DFT results

Crystal; Space group; Theory; Result
AlGa₂CuCa; #119; r2SCAN meta-GGA; "electron occupation of the 3d subshell per copper atom 9.7; E_F-referenced center of mass of the occupied Cu 3d partial DOS -3.09 eV; electron occupation of the 4s subshell per gallium atom 1.2; E_F-referenced center of mass of the occupied Ga 4s partial DOS -6.77 eV; electron occupation of the 4p subshell per gallium atom 2.7; E_F-referenced center of mass of the occupied Ga 4p partial DOS -2.62 eV"
VHfBa₂S₆; #225; r2SCAN meta-GGA; "electron occupation of the 5p subshell per barium atom 6.0; E_F-referenced center of mass of the occupied Ba 5p partial DOS -12.62 eV; electron occupation of the 5d subshell per hafnium atom 2.9; electron occupation of the 3d subshell per vanadium atom 3.6; E_F-referenced center of mass of the occupied V 3d partial DOS -2.73 eV; electron occupation of the 3p subshell per sulfur atom 4.9"